First-principles data

Crystal  System  Theory  Remark  C_Q(¹¹⁵In) [MHz]
amorphous InZnO_x (In/Zn = 5/1)  In atom (bonded to 5 O; 3.40 Å from the defect) at an O vacancy (charge 0; the missing O was bonded to 2 In and 1 Zn; nearest metals In at 1.2 Å, In at 2.1 Å, Zn at 2.2 Å, Zn at 3.1 Å and In at 3.4 Å)  LAK on r2SCAN geometries  such values missed their lab check, which had only other elements; a learned potential made the glass  311
amorphous InZnO_x (In/Zn = 2/1)  In atom (bonded to 5 O; 3.76 Å from the defect) at interstitial H (charge -1; as H on metal; nearest metals In at 1.8 Å, In at 1.8 Å, In at 3.2 Å, In at 3.5 Å and In at 3.6 Å)  HSE06 on r2SCAN geometries  such values missed their lab check, which had only other elements; a learned potential made the glass; usually not the lowest form at this charge; includes a lasting rearrangement of the glass  -123